First-principles data

Within DFT-r2SCAN, Ba5Nb4O15 (space group P-3m1) is found to have an electron density of states mass of 1.7 m_e, an effective density of conduction states at 300 K of 5.6e+19 per cm³, a distance to the next conduction band of 0.04 eV, a hole mass of 5.3 m_e, a hole density of states mass of 9.1 m_e and an effective density of valence states at 300 K of 6.9e+20 per cm³.
C$_{16}$H$_{11}$NO (space group P$\bar{1}$, no. 2) was studied in r²SCAN+rVV10, where its mean Bader charge (C) equals 0.07 e, its mean Bader charge (H) equals 0.12 e, its mean Bader charge (O) equals -1.16 e and its mean Bader charge (N) equals -1.29 e.
Sc$_2$MnO$_4$ (space group Fd$\bar{3}$m, no. 227) was studied in r²SCAN+U, where its elastic constant (C11) equals 224 GPa, its elastic constant (C12) equals 124 GPa and its elastic constant (C44) equals 84.1 GPa.
SnTiO$_3$ (space group P2$_1$/m, no. 11) was studied in r²SCAN+rVV10, where its bulk over shear modulus equals 1.54, its longitudinal sound speed equals 4.30 km/s, its transverse sound speed equals 2.54 km/s, its mean sound speed equals 2.81 km/s, its Debye temperature equals 347 K and its minimum lattice thermal conductivity equals 0.90 W/(m K).
InAgPdHf (space group F$\bar{4}$3m, no. 216) was studied in DFT-r2SCAN, where its unscreened plasma energy of free electrons equals 4.26 eV, its lowest plasmon equals 12.60 eV, its plasmonic quality −ε1/ε2 at 633 nm equals 0.21, its sunlight absorbed by an opaque piece equals 49 %, its daylight through a 10 nm film equals 38 % and its mean interband ε2 from 800 to 2500 nm equals 24.
Within r²SCAN+U, Ti$_4$SrO$_8$ (space group C2/m, no. 12) is found to have a volume of 14 Å³ per atom.
GaPd$_8$Sb$_2$ (space group Immm, no. 71) was studied in DFT-r2SCAN, where its permittivity at 633 nm (ε1) equals -6.8 and its permittivity at 633 nm (ε2) equals 19.
CoTmSi$_2$ (space group Cmcm, no. 63) was studied in DFT-r2SCAN, where its states at the Fermi level per eV per atom of its element (Tm 5d) equals 0.45, its states at the Fermi level per eV per atom of its element (Co 3d) equals 0.63 and its states at the Fermi level per eV per atom of its element (Si 3p) equals 0.20.